Relaxed structures from a DFT study of NH2 adsorbed on Si(100)-(2×1), with one Br on each dimer atom

They can include metastable forms and reference structures, such as a clean host or a free molecule. Learned potentials proposed many of the starting structures, and made any amorphous part.

A slab (Br8H18NSi56, net moment 1 μB), relaxed in r2SCAN+rVV10 with the first 32 atoms held:
83
Lattice="10.8715 0 0 0 10.8715 0 0 0 28" pbc="T T F"
H 0.806 0.806 5.004
H 6.24 0.804 5
H 1.912 1.912 5.004
H 7.349 1.914 5
H 3.524 3.524 5.004
H 8.958 3.522 5
H 4.63 4.63 5.004
H 10.067 4.632 5
H 0.804 6.24 5
H 6.242 6.242 5.004
H 1.914 7.349 5
H 7.348 7.348 5.004
H 3.522 8.958 5
H 8.959 8.959 5.004
H 4.632 10.067 5
H 10.066 10.066 5.004
Si 0 0 5.927
Si 5.436 0 5.927
Si 2.718 2.718 5.927
Si 8.154 2.718 5.927
Si 0 5.436 5.927
Si 5.436 5.436 5.927
Si 2.718 8.154 5.927
Si 8.154 8.154 5.927
Si 4.077 1.359 7.286
Si 9.513 1.359 7.286
Si 1.359 4.077 7.286
Si 6.795 4.077 7.286
Si 4.077 6.795 7.286
Si 9.513 6.795 7.286
Si 1.359 9.513 7.286
Si 6.795 9.513 7.286
Si 8.134 0.02 8.648
Si 5.463 2.691 8.639
Si 10.858 2.737 8.638
Si 8.168 5.42 8.641
Si 2.691 5.463 8.645
Si 0.019 8.135 8.648
Si 5.417 8.167 8.638
Si 2.734 10.857 8.641
Si 1.36 1.364 9.939
Si 4.08 4.074 9.907
Si 6.79 6.794 9.939
Si 9.512 9.513 9.938
Si 6.795 1.358 10.082
Si 9.521 4.085 10.051
Si 1.354 6.8 10.088
Si 4.07 9.504 10.051
Si 2.743 2.724 11.247
Si 5.429 5.411 11.248
Si -0.001 0.004 11.268
Si 8.151 8.155 11.268
Si 8.182 2.727 11.448
Si 5.427 10.844 11.448
Si 10.856 5.434 11.471
Si 2.72 8.17 11.471
Si 9.566 1.304 12.738
Si 4.009 1.385 12.698
Si 1.421 3.996 12.697
Si 6.768 4.145 12.698
Si 4.157 6.734 12.697
Si 6.85 9.46 12.738
Si 9.449 6.866 12.756
Si 1.287 9.576 12.756
Si 2.204 0.519 13.945
Si 0.497 2.227 13.93
Si 5.161 2.992 13.902
Si 7.635 5.949 13.945
Si 5.927 7.657 13.93
Si 8.649 10.378 13.949
Si 2.686 5.468 14.014
Si 10.349 8.676 13.975
N 1.522 6.632 14.514
H 0.767 6.242 15.072
H 1.912 7.387 15.071
Br 5.97 2.18 15.785
Br 3.512 4.645 15.949
Br 10.855 2.861 16.004
Br 5.295 8.174 16.003
Br 2.707 0.062 16.066
Br 8.09 5.443 16.065
Br 8.26 10.77 16.104
Br 10.629 8.394 16.199

A slab (Br8H18NSi56, net moment 1 μB), relaxed in r2SCAN+rVV10 with the first 32 atoms held:
83
Lattice="10.8715 0 0 0 10.8715 0 0 0 28" pbc="T T F"
H 0.806 0.806 5.004
H 6.24 0.804 5
H 1.912 1.912 5.004
H 7.349 1.914 5
H 3.524 3.524 5.004
H 8.958 3.522 5
H 4.63 4.63 5.004
H 10.067 4.632 5
H 0.804 6.24 5
H 6.242 6.242 5.004
H 1.914 7.349 5
H 7.348 7.348 5.004
H 3.522 8.958 5
H 8.959 8.959 5.004
H 4.632 10.067 5
H 10.066 10.066 5.004
Si 0 0 5.927
Si 5.436 0 5.927
Si 2.718 2.718 5.927
Si 8.154 2.718 5.927
Si 0 5.436 5.927
Si 5.436 5.436 5.927
Si 2.718 8.154 5.927
Si 8.154 8.154 5.927
Si 4.077 1.359 7.286
Si 9.513 1.359 7.286
Si 1.359 4.077 7.286
Si 6.795 4.077 7.286
Si 4.077 6.795 7.286
Si 9.513 6.795 7.286
Si 1.359 9.513 7.286
Si 6.795 9.513 7.286
Si 8.132 0.018 8.648
Si 5.451 2.701 8.646
Si 10.85 2.739 8.641
Si 8.176 5.411 8.634
Si 2.697 5.457 8.641
Si 0.025 8.132 8.634
Si 5.418 8.175 8.648
Si 2.735 10.856 8.646
Si 1.369 1.379 9.932
Si 4.057 4.068 9.932
Si 6.803 6.777 9.931
Si 9.531 9.505 9.931
Si 6.797 1.365 10.076
Si 9.507 4.08 10.065
Si 1.356 6.801 10.065
Si 4.071 9.511 10.076
Si 0.012 0.009 11.241
Si 5.428 5.424 11.241
Si 8.12 8.188 11.224
Si 2.669 2.768 11.288
Si 10.853 5.455 11.438
Si 5.425 0.011 11.456
Si 8.158 2.726 11.474
Si 2.71 8.149 11.474
Si 9.586 1.298 12.718
Si 4 1.436 12.693
Si 6.728 4.145 12.726
Si 4.138 6.722 12.719
Si 6.849 9.459 12.706
Si 1.291 9.58 12.726
Si 1.355 4.082 12.825
Si 9.828 6.481 13.344
Si 2.234 0.501 13.923
Si 0.518 2.189 13.947
Si 4.936 3.203 13.923
Si 3.248 4.918 13.947
Si 5.929 7.672 13.909
Si 8.636 10.38 13.909
Si 7.603 5.946 13.975
Si 10.362 8.706 13.976
N 10.788 5.523 14.485
H 10.257 4.909 15.099
H 0.531 6.054 15.098
Br 2.8 0.012 16.013
Br 8.061 0.042 15.986
Br 5.424 2.636 16.013
Br 5.395 8.247 15.986
Br 10.866 2.555 16.092
Br 2.882 5.443 16.093
Br 7.821 5.415 16.148
Br 0.021 8.487 16.149

A slab (Br8H18NSi56, net moment 1 μB), relaxed in r2SCAN+rVV10 with the first 32 atoms held:
83
Lattice="10.8715 0 0 0 10.8715 0 0 0 28" pbc="T T F"
H 0.806 0.806 5.004
H 6.24 0.804 5
H 1.912 1.912 5.004
H 7.349 1.914 5
H 3.524 3.524 5.004
H 8.958 3.522 5
H 4.63 4.63 5.004
H 10.067 4.632 5
H 0.804 6.24 5
H 6.242 6.242 5.004
H 1.914 7.349 5
H 7.348 7.348 5.004
H 3.522 8.958 5
H 8.959 8.959 5.004
H 4.632 10.067 5
H 10.066 10.066 5.004
Si 0 0 5.927
Si 5.436 0 5.927
Si 2.718 2.718 5.927
Si 8.154 2.718 5.927
Si 0 5.436 5.927
Si 5.436 5.436 5.927
Si 2.718 8.154 5.927
Si 8.154 8.154 5.927
Si 4.077 1.359 7.286
Si 9.513 1.359 7.286
Si 1.359 4.077 7.286
Si 6.795 4.077 7.286
Si 4.077 6.795 7.286
Si 9.513 6.795 7.286
Si 1.359 9.513 7.286
Si 6.795 9.513 7.286
Si 8.136 0.022 8.648
Si 5.453 2.703 8.646
Si 10.85 2.736 8.648
Si 8.169 5.419 8.646
Si 2.697 5.457 8.641
Si 0.022 8.129 8.634
Si 5.415 8.175 8.641
Si 2.743 10.85 8.634
Si 1.377 1.351 9.931
Si 4.086 4.097 9.933
Si 6.775 6.785 9.933
Si 9.521 9.495 9.931
Si 6.789 1.357 10.076
Si 9.515 4.083 10.076
Si 1.353 6.798 10.064
Si 4.074 9.519 10.064
Si 10.838 0.034 11.224
Si 2.73 2.726 11.241
Si 8.145 8.142 11.241
Si 5.386 5.486 11.289
Si 2.699 8.173 11.437
Si 8.143 2.729 11.456
Si 0.004 5.444 11.474
Si 5.428 10.867 11.474
Si 9.567 1.305 12.706
Si 4.009 1.426 12.726
Si 1.432 4.016 12.719
Si 6.717 4.154 12.693
Si 9.445 6.863 12.726
Si 6.856 9.44 12.719
Si 4.071 6.801 12.827
Si 1.674 9.198 13.342
Si 0.482 2.225 13.909
Si 4.951 3.219 13.923
Si 3.235 4.906 13.948
Si 7.653 5.921 13.923
Si 5.965 7.637 13.948
Si 8.646 10.39 13.909
Si 2.208 0.551 13.975
Si 10.321 8.664 13.975
N 2.633 8.237 14.483
H 2.102 7.624 15.098
H 3.25 8.766 15.096
Br 8.114 0.093 15.986
Br 5.516 2.729 16.013
Br 10.778 2.759 15.986
Br 8.142 5.354 16.013
Br 2.737 0.331 16.148
Br 2.71 5.273 16.094
Br 10.54 8.133 16.148
Br 5.599 8.162 16.093

A slab (Br8H18NSi56, net moment 1 μB), relaxed in r2SCAN+rVV10 with the first 32 atoms held:
83
Lattice="10.8715 0 0 0 10.8715 0 0 0 28" pbc="T T F"
H 0.806 0.806 5.004
H 6.24 0.804 5
H 1.912 1.912 5.004
H 7.349 1.914 5
H 3.524 3.524 5.004
H 8.958 3.522 5
H 4.63 4.63 5.004
H 10.067 4.632 5
H 0.804 6.24 5
H 6.242 6.242 5.004
H 1.914 7.349 5
H 7.348 7.348 5.004
H 3.522 8.958 5
H 8.959 8.959 5.004
H 4.632 10.067 5
H 10.066 10.066 5.004
Si 0 0 5.927
Si 5.436 0 5.927
Si 2.718 2.718 5.927
Si 8.154 2.718 5.927
Si 0 5.436 5.927
Si 5.436 5.436 5.927
Si 2.718 8.154 5.927
Si 8.154 8.154 5.927
Si 4.077 1.359 7.286
Si 9.513 1.359 7.286
Si 1.359 4.077 7.286
Si 6.795 4.077 7.286
Si 4.077 6.795 7.286
Si 9.513 6.795 7.286
Si 1.359 9.513 7.286
Si 6.795 9.513 7.286
Si 8.132 0.026 8.647
Si 5.452 2.706 8.638
Si 10.85 2.739 8.642
Si 8.165 5.419 8.636
Si 2.696 5.461 8.649
Si 0.032 8.129 8.636
Si 5.416 8.172 8.649
Si 2.744 10.837 8.646
Si 1.366 1.357 9.914
Si 4.085 4.089 9.93
Si 6.799 6.797 9.934
Si 9.533 9.514 9.907
Si 6.785 1.377 10.071
Si 9.499 4.081 10.06
Si 1.357 6.796 10.088
Si 4.072 9.491 10.095
Si 2.712 2.734 11.233
Si 8.183 8.162 11.23
Si 0.015 10.866 11.24
Si 5.447 5.437 11.269
Si 5.424 0.018 11.46
Si 8.148 2.733 11.471
Si 10.84 5.443 11.457
Si 2.719 8.125 11.52
Si 1.347 3.977 12.646
Si 9.569 1.291 12.694
Si 3.972 1.421 12.713
Si 9.443 6.863 12.744
Si 6.899 9.496 12.667
Si 1.3 9.578 12.746
Si 6.741 4.155 12.759
Si 4.178 6.713 12.772
Si 2.172 0.536 13.949
Si 0.459 2.223 13.905
Si 4.974 3.131 13.947
Si 5.967 7.748 13.874
Si 10.369 8.671 13.94
Si 8.674 10.373 13.921
Si 7.633 5.993 13.979
Si 3.816 5.151 14.53
Br 1.718 5.49 15.307
N 4.835 5.506 15.847
Br 5.28 8.694 15.795
Br 5.754 2.293 15.876
Br 10.667 2.651 15.984
Br 2.604 0.19 16.105
Br 8.261 5.543 16.071
Br 10.852 8.328 16.087
Br 8.251 10.765 16.067
H 5.325 4.767 16.332
H 4.747 6.341 16.406
